First-principles data

According to WC, trigonal Ga$_{2}$InBiO$_{6}$ (space group P$\bar{3}$m1) has a CBM effective mass of 0.24 m_0.

According to DFT-PBEsol, rhombohedral FeBi$_{2}$ScO$_{6}$ (space group R3) (uniaxial [0001] strain of +2.4%) (remark: doubtful) has a CBM effective mass of 3.46 m_0.